Simulation summary

Task: estimate the B2GP-PLYP-D3(BJ)//ωB97X-D3(BJ) result for gaseous Bi(NH2)3 (name: triamidobismuth) (remark: not checked against measurements).
Answer: first vertical ionization energy 8.39 eV and adiabatic ionization energy (AIE) 8.12 eV

Task: estimate the r2SCAN-D4//ωB97X-D3(BJ) result for gaseous CF3SH (name: trifluoromethanethiol) (remark: this method's mean absolute error is over its lab check's limit).
Answer: first vertical ionization energy 10.73 eV

Q: What does PBE0-D3(BJ)//ωB97X-D3(BJ) give for gaseous InHEt (name: ethylhydridoindium) (remark: not checked against measurements)?
A: The first vertical ionization energy is 7.04 eV, the adiabatic ionization energy (AIE) is 6.12 eV, the vertical electron affinity (VEA) is 0.79 eV, the electron affinity (adiabatic) is 1.22 eV and the VDE of the anion is 1.46 eV.

Q: What does r2SCAN-D4//ωB97X-D3(BJ) give for gaseous SnMe3(CH2Ph) (name: (benzyl)trimethyltin) (remark: not checked against measurements)?
A: The first vertical ionization energy is 7.74 eV and the adiabatic ionization energy (AIE) is 7.23 eV.

Q: What does CCSD(T)//ωB97X-D3(BJ) give for gaseous TiCl3 (name: titanium trichloride) (remark: a large triples correction)?
A: The first vertical ionization energy is 9.10 eV.

Q: What does PBE0-D3(BJ)//ωB97X-D3(BJ) give for gaseous GaHBr (name: bromohydridogallium) (remark: not checked against measurements)?
A: The first vertical ionization energy is 8.48 eV, the adiabatic ionization energy (AIE) is 7.43 eV, the vertical electron affinity (VEA) is 1.42 eV, the electron affinity (adiabatic) is 1.97 eV and the VDE of the anion is 2.37 eV.

Task: estimate the r2SCAN-D4//ωB97X-D3(BJ) result for gaseous SnS2 (name: tin disulfide) (remark: not checked against measurements).
Answer: first vertical ionization energy 9.47 eV, adiabatic ionization energy (AIE) 9.47 eV, vertical electron affinity (VEA) 1.07 eV, electron affinity (adiabatic) 2.38 eV and VDE of the anion 3.03 eV

Q: What does PBE0-D3(BJ)//ωB97X-D3(BJ) give for gaseous Ga(allyl)Me (name: (allyl)(methyl)gallium) (remark: not checked against measurements)?
A: The first vertical ionization energy is 6.86 eV, the adiabatic ionization energy (AIE) is 5.93 eV, the vertical electron affinity (VEA) is 0.80 eV, the electron affinity (adiabatic) is 1.23 eV and the VDE of the anion is 1.52 eV.

Task: estimate the ωB97M-V//ωB97X-D3(BJ) result for gaseous GaCl(NH2)2 (name: diamidochlorogallium).
Answer: first vertical ionization energy 9.71 eV

Task: estimate the r2SCAN-D4//ωB97X-D3(BJ) result for gaseous TiCl(OMe)2 (name: chlorodimethoxotitanium) (remark: not checked against measurements).
Answer: first vertical ionization energy 7.31 eV, adiabatic ionization energy (AIE) 7.09 eV and vertical electron affinity (VEA) 0.25 eV

Task: estimate the r2SCAN-D4//ωB97X-D3(BJ) result for gaseous BMe(OH2) (name: aqua(methyl)boron) (remark: not checked against measurements).
Answer: first vertical ionization energy 8.87 eV and adiabatic ionization energy (AIE) 6.00 eV

Q: What does ωB97M-V//ωB97X-D3(BJ) give for gaseous SiH(NH2) (name: amidohydridosilicon) (remark: not checked against measurements)?
A: The first vertical ionization energy is 8.84 eV and the adiabatic ionization energy (AIE) is 8.48 eV.

Task: estimate the r2SCAN-D4//ωB97X-D3(BJ) result for gaseous Te(NHMe)2 (name: bis(methylamido)tellurium) (remark: not checked against measurements).
Answer: first vertical ionization energy 7.92 eV, adiabatic ionization energy (AIE) 7.17 eV, electron affinity (adiabatic) 0.49 eV and VDE of the anion 1.45 eV

Task: estimate the PBE0-D3(BJ)//ωB97X-D3(BJ) result for gaseous GaCl(OH)2 (name: chlorodihydroxogallium) (remark: not checked against measurements).
Answer: first vertical ionization energy 11.42 eV, adiabatic ionization energy (AIE) 10.93 eV, electron affinity (adiabatic) 1.08 eV and VDE of the anion 2.51 eV

Q: What does r2SCAN-D4//ωB97X-D3(BJ) give for gaseous SiMe2(NHMe) (name: dimethyl(methylamido)silicon) (remark: not checked against measurements)?
A: The first vertical ionization energy is 6.60 eV, the adiabatic ionization energy (AIE) is 5.61 eV, the vertical electron affinity (VEA) is 0.00 eV, the electron affinity (adiabatic) is 0.57 eV and the VDE of the anion is 1.31 eV.

Q: What does PBE0-D3(BJ)//ωB97X-D3(BJ) give for gaseous SbOF3 (name: trifluorooxoantimony) (remark: not checked against measurements)?
A: The first vertical ionization energy is 12.06 eV, the adiabatic ionization energy (AIE) is 11.45 eV, the vertical electron affinity (VEA) is 1.86 eV, the electron affinity (adiabatic) is 2.95 eV and the VDE of the anion is 4.42 eV.

Task: estimate the PBE0-D3(BJ)//ωB97X-D3(BJ) result for gaseous GaMe2(SiH3) (name: dimethyl(silyl)gallium) (remark: not checked against measurements).
Answer: first vertical ionization energy 8.93 eV, adiabatic ionization energy (AIE) 8.06 eV, electron affinity (adiabatic) 0.41 eV and VDE of the anion 1.11 eV

Task: estimate the r2SCAN-D4//ωB97X-D3(BJ) result for gaseous ZnMe(dmp) (name: (3-dimethylaminopropyl)(methyl)zinc) (remark: not checked against measurements).
Answer: first vertical ionization energy 7.81 eV and adiabatic ionization energy (AIE) 6.97 eV

Q: What does ωB97M-V//ωB97X-D3(BJ) give for gaseous AlCl(NCO) (name: chloro(isocyanato)aluminium) (remark: not checked against measurements)?
A: The first vertical ionization energy is 8.62 eV, the adiabatic ionization energy (AIE) is 7.58 eV, the vertical electron affinity (VEA) is 1.87 eV, the electron affinity (adiabatic) is 2.44 eV and the VDE of the anion is 2.96 eV.

Q: What does CCSD(T)//ωB97X-D3(BJ) give for gaseous TaF (name: tantalum monofluoride) (remark: not checked against measurements; includes a large, rough spin-orbit shift; spin-contaminated)?
A: The first vertical ionization energy is 7.75 eV, the adiabatic ionization energy (AIE) is 7.72 eV, the vertical electron affinity (VEA) is 0.48 eV and the electron affinity (adiabatic) is 0.57 eV.

Task: estimate the B2GP-PLYP-D3(BJ)//ωB97X-D3(BJ) result for gaseous Cu(acac)(OH2) (name: (acetylacetonato)(aqua)copper) (remark: not checked against measurements; the double hybrid and the other functionals disagree).
Answer: first vertical ionization energy 8.14 eV

Task: estimate the r2SCAN-D4//ωB97X-D3(BJ) result for gaseous Ta(NEtMe)3 (name: tris(ethylmethylamido)tantalum) (remark: not checked against measurements).
Answer: first vertical ionization energy 4.76 eV and adiabatic ionization energy (AIE) 4.57 eV

Task: estimate the PBE0-D3(BJ)//ωB97X-D3(BJ) result for gaseous Rh(EtCp)(C2H4) (name: (ethylcyclopentadienyl)(ethylene)rhodium) (remark: not checked against measurements).
Answer: first vertical ionization energy 6.69 eV, adiabatic ionization energy (AIE) 6.40 eV, vertical electron affinity (VEA) 0.55 eV, electron affinity (adiabatic) 0.96 eV and VDE of the anion 1.40 eV

Q: What does CCSD(T)//ωB97X-D3(BJ) give for gaseous ZrFCl (name: chlorofluorozirconium) (remark: not a one-electron transition, so may not be a spectrum's first strong band)?
A: The first vertical ionization energy is 7.42 eV.